TiO₂(112) [I4₁/amd] on a BaTe(100) substrate, lattice match 2; r2SCAN+rVV10; work of separation 0.382 J/m^2; d_min (film–substrate) 2.71 Å; interface dipole (ID) 0.859 eV
ScRh₃(100) on a CaS(100) substrate; r2SCAN+rVV10; d_min (film–substrate) 2.59 Å; interface dipole (ID) 2.69 eV
Pr₂O₂Se(011̄1) on a CaBr₂(110) substrate; r2SCAN+rVV10; work of separation 0.367 J/m^2; d_min (film–substrate) 2.24 Å; interface dipole (ID) -1.11 eV
PbHg₃CdZn₄Sn₃O₁₆ [P1], without spin polarization; DFT (r2SCAN); formation energy -1.31 eV per atom
Ge(110)/Ca₂SnO₄(101) heterojunction; r2SCAN+rVV10 with HSE06 band edges; VBO (Ge − Ca₂SnO₄) 3.38 eV; CBO (Ge − Ca₂SnO₄) -0.426 eV
MgS(100)/MgSc₂S₄(100) heterojunction, lattice match 3; r2SCAN+rVV10 with HSE06 band edges; VBO (MgS − MgSc₂S₄) 0.873 eV; CBO (MgS − MgSc₂S₄) 2.10 eV
Ti₂Si [I4/mcm], partner: Cu(111), face: (0 0 1); r2SCAN+rVV10; r2SCAN+rVV10 work of adhesion Wad with Cu(111) 3.77 J/m^2; wetting ratio with the copper (111) surface calculated using r2SCAN with the rVV10 van der Waals correction 1.01
PrMg₂(110) on a cubic ZnS(110) substrate; r2SCAN+rVV10 (remark: this method failed a lab check: work of separation); work of separation 1.54 J/m^2
P6/mmm ZrB2(11-20) on P63/mmc Zr2InN(10-10); r2SCAN+rVV10; work of separation 2.53 J/m^2; d_min (film–substrate) 2.53 Å; work function of ZrB₂ minus that of Zr₂InN 0.305 eV
TiO₂(112) [I4₁/amd] on a Sr₂TiO₄(001) substrate; r2SCAN+rVV10; work of separation 0.845 J/m^2; d_min (film–substrate) 2.43 Å; interface dipole (ID) 1.81 eV
Ga₀.₂₅In₀.₇₅As–AlSb₀.₆₂₅As₀.₃₇₅ heterointerface, pseudomorphic on In₀.₇₅Al₀.₂₅As(001); HSE06 with spin–orbit coupling; CBO (AlSb0.625As0.375 − Ga0.25In0.75As) 1.11 eV; VBO (Ga0.25In0.75As − AlSb0.625As0.375) -0.0448 eV; calculated Eg(In₀.₇₅Ga₀.₂₅As) 0.415 eV; calculated Eg(AlAs₀.₃₇₅Sb₀.₆₂₅) 1.48 eV
Zr₂Co [I4/mcm]; DFT (r2SCAN); ρ_calc 7.18 g/cm3; E_coh 5.54 eV per atom; DOS(EF) 0.845 per eV per atom
Ga₀.₀₆₂₅In₀.₉₃₇₅As–Ga₀.₇₅Al₀.₂₅Sb heterointerface, pseudomorphic on InAs(001); HSE06 with spin–orbit coupling; CBO (Ga0.75Al0.25Sb − Ga0.0625In0.9375As) 1.11 eV; VBO (Ga0.0625In0.9375As − Ga0.75Al0.25Sb) -0.493 eV; calculated Eg(In₀.₉₃₇₅Ga₀.₀₆₂₅As) 0.277 eV; calculated Eg(Al₀.₂₅Ga₀.₇₅Sb) 0.898 eV
Zn0.3125Cd0.6875Te/MgSe0.1875Te0.8125 on Zn0.375Cd0.625Te(001); HSE06 with spin–orbit coupling; CBO (MgSe₀.₁₈₇₅Te₀.₈₁₂₅ − Zn₀.₃₁₂₅Cd₀.₆₈₇₅Te) 0.666 eV; VBO (Zn₀.₃₁₂₅Cd₀.₆₈₇₅Te − MgSe₀.₁₈₇₅Te₀.₈₁₂₅) 0.804 eV; calculated Eg(Zn₀.₃₁₂₅Cd₀.₆₈₇₅Te) 1.40 eV; calculated Eg(MgSe₀.₁₈₇₅Te₀.₈₁₂₅) 2.87 eV
TiN(110)/1L MoTe₂ junction; r2SCAN+rVV10 with HSE06 band edges (remark: this method failed a lab check: a barrier's change between two contacts, against spectra); n-type Schottky barrier height 0.357 eV; p-type Schottky barrier height 1.02 eV
P-3m1 MgI2(0001) on P42/nmc ZrO2(001), fit 3; r2SCAN+rVV10 with HSE06 band edges; VBO (MgI₂ − ZrO₂) 1.83 eV; CBO (MgI₂ − ZrO₂) 0.272 eV